With HISS, we obtain for a Ga monovacancy neighboring an Al substitutional on Ga in gallium mononitride (N↑ − N↓ equivalent to 1 μB at q = -2 and 0 μB at q = -3) (remark: such values missed their lab check) a vertical PL energy, conduction band electron captured by the defect at q = -2 of 0.68 eV, a vertical excitation energy from the defect level to the CBM, initial charge state -3 of 2.12 eV, a vertical PL energy, valence band hole captured by the defect at q = -3 of 1.94 eV and an E_abs for hole photoemission to the valence band from q = -2 (vertical) of 3.38 eV.
Calculations on an Ag substitutional on Si in 3C-carborundum (N↑ − N↓ equivalent to 2 μB at q = -1 and 1 μB at q = -2) with DD-r²SCAN (remark: the spin is unsure; such values missed their lab check) yield a vertical PL energy, conduction band electron captured by the defect at q = -1 of 0.09 eV, a vertical excitation energy from the defect level to the CBM, initial charge state -2 of 0.63 eV, a vertical PL energy, valence band hole captured by the defect at q = -2 of 1.97 eV and an E_abs for hole photoemission to the valence band from q = -1 (vertical) of 2.51 eV.
Calculations on N on O's site next to Sn on In's site in InGaZnO4 in P2/m (with its cations ordered, on the In site with 6 O neighbours at a mean 2.19 Å and the O site with 1 Ga + 3 In neighbours at a mean 2.15 Å, net spin 1 μB at charge +1 and 0 μB at charge 0) with r2SCAN meta-GGA (remark: the pair isn't bound at some charges; such energies were too low in their lab check) yield a vertical PL energy, conduction band electron captured by the defect at q = +1 of 0.77 eV and an E_abs for hole photoemission to the valence band from q = +1 (vertical) of 1.02 eV.
Calculations on F on O's site next to a vacancy of O in α-Al2O3 in R-3c (net spin 0 μB at charge +3 and 1 μB at charge +2, in a metastable form at charge +3) with DD-r²SCAN (remark: the pair isn't bound at some charges; such values missed their lab check) yield a vertical PL energy, conduction band electron captured by the defect at q = +3 of 4.40 eV, a vertical excitation energy from the defect level to the CBM, initial charge state +2 of 7.70 eV, a vertical PL energy, valence band hole captured by the defect at q = +2 of 2.45 eV and an E_abs for hole photoemission to the valence band from q = +3 (vertical) of 5.75 eV.
Calculations on Cu on Ti's site in tetragonal SrTiO3 in I4/mcm (net spin 0 μB at charge +1 and 1 μB at charge 0) with HSE06 hybrid DFT (remark: a lower electronic state was found; depends on the cell's size; may include a distortion of the host itself; such energies were too low in their lab check) yield a vertical PL energy, conduction band electron captured by the defect at q = +1 of 1.34 eV and an E_abs for hole photoemission to the valence band from q = +1 (vertical) of 2.02 eV.
With r2SCAN meta-GGA, we obtain for a Cu substitutional on Ga in gallium monoarsenide (N↑ − N↓ equivalent to 2 μB at q = 0 and 1 μB at q = -1) (remark: depends on the cell's size; such energies were too low in their lab check) a vertical PL energy, conduction band electron captured by the defect at q = 0 of 0.72 eV, a vertical excitation energy from the defect level to the CBM, initial charge state -1 of 0.83 eV, a vertical PL energy, valence band hole captured by the defect at q = -1 of 0.13 eV and an E_abs for hole photoemission to the valence band from q = 0 (vertical) of 0.24 eV.
Calculations on a Se substitutional neighboring an Au substitutional in elemental silicon (N↑ − N↓ equivalent to 2 μB at q = +1 and 1 μB at q = 0) with HSE06 hybrid DFT (remark: the spin is unsure; such energies were too low in their lab check) yield a vertical PL energy, conduction band electron captured by the defect at q = +1 of 0.48 eV, a vertical excitation energy from the defect level to the CBM, initial charge state 0 of 0.80 eV, a vertical PL energy, valence band hole captured by the defect at q = 0 of 0.34 eV and an E_abs for hole photoemission to the valence band from q = +1 (vertical) of 0.66 eV.
Calculations on B on Ge's site next to a vacancy of Ge in diamond-cubic Ge in Fd-3m (net spin 0 μB at charge -1 and 1 μB at charge -2) with HSE06 hybrid DFT (remark: the spin is unsure; the pair isn't bound at some charges; depends on the cell's size; such energies were too low in their lab check) yield a vertical PL energy, conduction band electron captured by the defect at q = -1 of 0.28 eV, a vertical excitation energy from the defect level to the CBM, initial charge state -2 of 0.43 eV, a vertical PL energy, valence band hole captured by the defect at q = -2 of 0.36 eV and an E_abs for hole photoemission to the valence band from q = -1 (vertical) of 0.51 eV.
With HSE06 hybrid DFT, we obtain for N on O's site in cubic Y2O3 in Ia-3 (net spin 1 μB at charge +4 and 2 μB at charge +3, in a metastable form at charge +3) (remark: it has rearranged away from the named sites; one charge is never the lowest (negative U); a lower electronic state was found; the host also self-traps holes; such energies were too low in their lab check) a vertical PL energy, valence band hole captured by the defect at q = +3 of 1.83 eV and an E_abs for hole photoemission to the valence band from q = +4 (vertical) of 3.96 eV.
With HSE06 hybrid DFT, we obtain for an interstitial H atom in gallium monophosphide (total magnetic moment 0 μB for q = +1 and 1 μB for q = 0, metastable configuration at q = +1) (remark: one charge is never the lowest (negative U); such energies were too low in their lab check) a vertical PL energy, conduction band electron captured by the defect at q = +1 of 0.67 eV, a vertical excitation energy from the defect level to the CBM, initial charge state 0 of 1.46 eV, a vertical PL energy, valence band hole captured by the defect at q = 0 of 0.80 eV and an E_abs for hole photoemission to the valence band from q = +1 (vertical) of 1.59 eV.
With HISS, we obtain for a vacancy of O next to interstitial H in HfZrO4 in Pc (on the O site with 1 Hf + 2 Zr neighbours at a mean 2.11 Å, net spin 0 μB at charge +1 and 1 μB at charge 0) (remark: one charge is never the lowest (negative U); the host also self-traps holes; such values missed their lab check) a vertical PL energy, valence band hole captured by the defect at q = 0 of 4.60 eV.
With HISS, we obtain for an In monovacancy neighboring a Mo substitutional on In in c-diindium trioxide (at In sites with 6 O neighbors (average 2.18 Å) and 6 O neighbors (average 2.19 Å), spin moment 1 μB in the +1 charge state and 0 μB in the 0 charge state) (remark: one charge is never the lowest (negative U); the host also self-traps holes; such values missed their lab check) a vertical PL energy, valence band hole captured by the defect at q = 0 of 0.32 eV and an E_abs for hole photoemission to the valence band from q = +1 (vertical) of 2.89 eV.
With r2SCAN meta-GGA, we obtain for a Cl substitutional in carbon in Fd-3m, cubic (N↑ − N↓ equivalent to 1 μB at q = +2 and 2 μB at q = +1) (remark: the spin is unsure; such energies were too low in their lab check) a vertical PL energy, conduction band electron captured by the defect at q = +2 of 3.13 eV, a vertical excitation energy from the defect level to the CBM, initial charge state +1 of 4.13 eV, a vertical PL energy, valence band hole captured by the defect at q = +1 of 0.23 eV and an E_abs for hole photoemission to the valence band from q = +2 (vertical) of 1.22 eV.
Calculations on a Zr interstitial in monoclinic zirconium(IV) oxide (N↑ − N↓ equivalent to 1 μB at q = +1 and 0 μB at q = 0) with HSE06 hybrid DFT (remark: such energies were too low in their lab check) yield a vertical PL energy, conduction band electron captured by the defect at q = +1 of 0.16 eV and a vertical excitation energy from the defect level to the CBM, initial charge state 0 of 1.36 eV.
Calculations on Cd on Ge's site in rutile GeO2 in P42/mnm (net spin 1 μB at charge -1 and 0 μB at charge -2) with DD-r²SCAN (remark: such values missed their lab check) yield a vertical PL energy, conduction band electron captured by the defect at q = -1 of 2.30 eV, a vertical excitation energy from the defect level to the CBM, initial charge state -2 of 3.87 eV, a vertical PL energy, valence band hole captured by the defect at q = -2 of 1.13 eV and an E_abs for hole photoemission to the valence band from q = -1 (vertical) of 2.70 eV.
With r2SCAN meta-GGA, we obtain for Si on Hf's site next to W on Hf's site in monoclinic HfO2 in P21/c (net spin 1 μB at charge -1 and 2 μB at charge -2, in a metastable form at charge -2) (remark: may be a broken-symmetry spin state; the host also self-traps holes; such energies were too low in their lab check) a vertical PL energy, valence band hole captured by the defect at q = -2 of 3.33 eV.
With HISS, we obtain for a Fe substitutional on Hf in zircon-type hafnium(IV) silicate (total magnetic moment 7 μB for q = +1 and 6 μB for q = 0, metastable configuration at q = 0) (remark: such values missed their lab check) a vertical PL energy, conduction band electron captured by the defect at q = +1 of 5.67 eV and an E_abs for hole photoemission to the valence band from q = +1 (vertical) of 2.54 eV.
With DD-r²SCAN, we obtain for a Be substitutional on Ga in β-gallium sesquioxide (on Ga bonded to 4 O at 1.84 Å on average, magnetization 2 μB per cell at charge +1 and 1 μB per cell at charge 0) (remark: the same atoms are lower as another defect; such values missed their lab check) a vertical PL energy, conduction band electron captured by the defect at q = +1 of 2.71 eV.
With HISS, we obtain for a Re substitutional on Sn in tetragonal rutile tin(IV) oxide (N↑ − N↓ equivalent to 2 μB at q = +1 and 3 μB at q = 0) (remark: such values missed their lab check) a vertical PL energy, conduction band electron captured by the defect at q = +1 of 0.18 eV, a vertical excitation energy from the defect level to the CBM, initial charge state 0 of 2.20 eV, a vertical PL energy, valence band hole captured by the defect at q = 0 of 1.85 eV and an E_abs for hole photoemission to the valence band from q = +1 (vertical) of 3.87 eV.
Calculations on Ir on Ti's site in rutile TiO2 in P42/mnm (net spin 2 μB at charge +1 and 1 μB at charge 0) with HISS (remark: depends on the cell's size; such values missed their lab check) yield a vertical PL energy, conduction band electron captured by the defect at q = +1 of 1.50 eV and a vertical excitation energy from the defect level to the CBM, initial charge state 0 of 3.10 eV.
Calculations on B on Si's site next to C on N's site in β-Si3N4 in P63/m (on the N site with 3 Si neighbours at a mean 1.73 Å, net spin 1 μB at charge +1 and 0 μB at charge 0) with r2SCAN meta-GGA (remark: such energies were too low in their lab check) yield a vertical PL energy, conduction band electron captured by the defect at q = +1 of 2.82 eV and an E_abs for hole photoemission to the valence band from q = +1 (vertical) of 2.17 eV.
With DD-r²SCAN, we obtain for a B substitutional on Si in disilicon dinitride oxide in Cmc2_1, orthorhombic (N↑ − N↓ equivalent to 1 μB at q = 0 and 0 μB at q = -1) (remark: such values missed their lab check) a vertical PL energy, conduction band electron captured by the defect at q = 0 of 4.81 eV, a vertical excitation energy from the defect level to the CBM, initial charge state -1 of 7.12 eV, a vertical PL energy, valence band hole captured by the defect at q = -1 of 0.93 eV and an E_abs for hole photoemission to the valence band from q = 0 (vertical) of 3.24 eV.
Calculations on C on Si's site next to interstitial H in α-quartz SiO2 in P3221 (net spin 0 μB at charge +1 and 1 μB at charge 0, in a metastable form at charge +1) with DD-r²SCAN (remark: it has rearranged away from the named sites; one charge is never the lowest (negative U); such values missed their lab check) yield a vertical PL energy, conduction band electron captured by the defect at q = +1 of 1.86 eV, a vertical excitation energy from the defect level to the CBM, initial charge state 0 of 7.04 eV, a vertical PL energy, valence band hole captured by the defect at q = 0 of 3.54 eV and an E_abs for hole photoemission to the valence band from q = +1 (vertical) of 8.72 eV.
With HSE06 hybrid DFT, we obtain for Au on Zn's site in zinc-blende ZnSe in F-43m (net spin 1 μB at charge 0 and 0 μB at charge -1) (remark: such energies were too low in their lab check) a vertical PL energy, conduction band electron captured by the defect at q = 0 of 1.49 eV, a vertical excitation energy from the defect level to the CBM, initial charge state -1 of 1.92 eV, a vertical PL energy, valence band hole captured by the defect at q = -1 of 0.50 eV and an E_abs for hole photoemission to the valence band from q = 0 (vertical) of 0.93 eV.
With r2SCAN meta-GGA, we obtain for a Cu substitutional on Zn in zinc telluride (N↑ − N↓ equivalent to 1 μB at q = 0 and 0 μB at q = -1) (remark: depends on the cell's size; such energies were too low in their lab check) a vertical PL energy, conduction band electron captured by the defect at q = 0 of 1.54 eV, a vertical excitation energy from the defect level to the CBM, initial charge state -1 of 1.66 eV, a vertical PL energy, valence band hole captured by the defect at q = -1 of 0.14 eV and an E_abs for hole photoemission to the valence band from q = 0 (vertical) of 0.26 eV.
With HSE06 hybrid DFT, we obtain for Re on Al's site in wurtzite AlN in P63mc (net spin 1 μB at charge +1 and 0 μB at charge 0) (remark: such energies were too low in their lab check) a vertical PL energy, conduction band electron captured by the defect at q = +1 of 1.68 eV, a vertical excitation energy from the defect level to the CBM, initial charge state 0 of 3.11 eV, a vertical PL energy, valence band hole captured by the defect at q = 0 of 2.49 eV and an E_abs for hole photoemission to the valence band from q = +1 (vertical) of 3.92 eV.
Calculations on an O monovacancy in cubic scandium sesquioxide in Ia-3, cubic (N↑ − N↓ equivalent to 1 μB at q = +1 and 0 μB at q = 0) with HISS (remark: such values missed their lab check) yield a vertical PL energy, conduction band electron captured by the defect at q = +1 of 0.88 eV, a vertical excitation energy from the defect level to the CBM, initial charge state 0 of 2.73 eV, a vertical PL energy, valence band hole captured by the defect at q = 0 of 3.92 eV and an E_abs for hole photoemission to the valence band from q = +1 (vertical) of 5.78 eV.